Computed values

Formula, Space group, System, Method, Remark, Result
a-La2Si2O7, -, "reaction Si-O + H2 → Si-H + H-O of one molecule with one Si-O bond, for cleavage of one typical Si–O bond of length 1.61 Å, Si center bound to 4 O, departing O bound to 1 Si and 2 La, angles at O of 100° and 143° to the bond", r²SCAN+rVV10, "barely checked against measurements; a learned potential made the glass; probably about 0.2 eV too low, to judge by coupled cluster on molecules; the search is unsure in glasses with a metal; includes the molecule's move from another atom, where it may react more easily; the attacked bond doesn't fully break", activation barrier (from the molecule's lowest state beside the bond) 1.72 eV
Ga/Ir(100) (single adatom), -, -, r²SCAN+rVV10, this method missed its lab check on metal adatoms, adsorption energy from the free atom (negative if bound) -5.150 eV
dipalladium silicide (Pd2Si), No. 189, "cadmium diffusion by exchange with a vacancy, Pd-substitutional, in a pair with V_Pd, rich limits at Δμi = 0 or zero vacancy formation energy, whichever is reached first, without other compounds", RPBE on r²SCAN geometries, the same calculation in r2SCAN missed its lab check; diffusion in real samples may be far faster, activation energy of diffusion with equilibrium vacancies (Pd-rich) 2.46 eV; activation energy of diffusion with equilibrium vacancies (Si-rich) 1.46 eV
elementary step Rh(hfac)* + H* → Rh* + Hhfac* on the Rh(100) surface, -, "Hhfac: hexafluoroacetylacetone (enol), hfac: hexafluoroacetylacetonate", harmonic transition-state theory on rev-vdW-DF2, this method missed its lab check on barriers, "log10 of the backward rate constant in s⁻¹ (300 °C, per site at unit coverages) 4.4"
m-hafnium(IV) oxide, -, "substitutional osmium impurity at the hafnium site, charge +3, spin 1/2, about C1 symmetry, nucleus: O with 1 Os at 2.16 Å, 3 Hf at 2.19 to 2.29 Å and 1 O at 2.47 Å, 2.16 Å from the atom with the most spin", HSE06, -, isotropic ¹⁷O hyperfine coupling a -2.13 MHz; axial ¹⁷O hyperfine coupling b (A∥ = a + 2b) -3.64 MHz; quadrupole coupling eQVzz/h of ¹⁷O -5.17 MHz; field-gradient asymmetry η 0.13; net spin on the atom (in its Voronoi cell) 0.017 electrons; net p spin on the atom (in its PAW sphere) 0.010 electrons
one oxygen atom introduced into the amorphous Ru50Zr50 structure, -, "in one cell, at the highest saddle of the easiest endless path, with nearby atoms Zr 2.07, Zr 2.10, Ru 2.11, Ru 2.13 Å away, without zero-point energy", RPBE on rescaled r²SCAN geometries, not checked against measurements; for H in metallic glasses such barriers are mostly above the measured ones; a learned potential made the glass, "activation energy of permeation (per atom, from triplet O2 gas) -2.40 eV; activation energy of diffusion 1.71 eV"
ionization of the monoanion [Mg(C2H5O7P2)(H2O)4]⁻ to the dianion [Mg(C2H4O7P2)(H2O)4]²⁻ and H⁺ in aqueous media, -, "ligand, in any protonation state: 1-hydroxyethane-1,1-diphosphonate", LC-ωPBE-D3(BJ)/SMD//B3LYP-D4 with no outer waters and a literature proton hydration energy, the same calculation in ωB97M-V/SMD missed its lab check; the method's mean absolute error on like measurements is 4.1 log units, pKa at 25 °C 12.0
pristine anatase TiO2(101), -, "C atom (bonded to 2 H and 2 C) of intact adsorbed EtCOOH, adsorption density 0.86 nm⁻²", r²SCAN ΔSCF on r²SCAN+rVV10 geometries, not checked against measurements, core-level C 1s binding-energy shift (relative to C bonded to 2 H and 2 C in gaseous EtCOOH) -0.31 eV; initial-state part of the C 1s shift (relative to C bonded to 2 H and 2 C in gaseous EtCOOH) 0.82 eV; final-state (screening) part of the C 1s shift (relative to C bonded to 2 H and 2 C in gaseous EtCOOH) -1.13 eV
rhombohedral barium metatitanate, -, "interstitial silicon, growth conditions chosen to minimise the dopant's formation energy, Si chemical potential -0.38 eV referenced to the element", r²SCAN with HSE06 band edges, a lower state may be missing; not checked against measurements, formation energy with Fermi level at valence band top (charge +4) -7.80 eV; formation energy with Fermi level at valence band top (charge +2) -2.15 eV; formation energy with Fermi level in mid gap 0.12 eV
non-crystalline In–Ga–Zn oxide with [In]:[Ga]:[Zn] = 4:2:3, -, "O atom (bonded to 3 In; 2.43 Å from the defect) at an O vacancy with one H 2.8 Å away (charge -1; as H on metal; the missing O was bonded to 3 In; the metals nearest to the vacant site are In at 1.9 Å, In at 2.0 Å, In at 2.5 Å, In at 3.1 Å and In at 3.2 Å)", r²SCAN, "such values missed their lab check; a learned potential made the glass; metals trap two of the electrons, and in HSE06 such forms are almost never as stable as charge +1", quadrupole coupling C_Q of ¹⁷O 5.96 MHz; field-gradient asymmetry η 0.78
freestanding ZnO thin film with (0001) orientation and 7 cation layers derived from the wurtzite structure (P63mc), -, "2×2 supercell, 2 × (OH⁻ on the +P face, H⁺ on the −P face), 1 Mg_Zn per 36 Å² cell in the middle layers", r²SCAN+rVV10, not checked against measurements; sensitive to the arrangement of H; its sign can depend on which middle layer the dopants took, change on doping in the vacuum-level step (polarization's positive face minus polarization's negative face) 0.02 eV
N_O with added H near the a-SiO2/a-InGaZnO4 interface, -, "a-InGaZnO4 side of interface 1, d = 3.0 Å", HISS, one site in one model; the glass itself may hold the carrier; the passivant doesn't stay bonded at the defect; includes a wider rearrangement of the stack; an unsure charge correction; the same calculation in HSE06 missed its lab check, transition level above valence band of amorphous InGaZnO4 (+6/0) 2.73 eV